Compound	Symmetry	Functional	Result
TiMnN₂	I4₁/amd	r²SCAN+SOC	m_orb(Mn) for M ∥ c -0.007 μ_B; manganese orbital moment m_orb for S ∥ a 0.000 μ_B
Cu₃MnTi₈	P4/mmm	r2SCAN	Curie temperature 445 K; mean-field transition temperature TMF 653 K; Weiss constant θ 653 K; magnon bandwidth 178 meV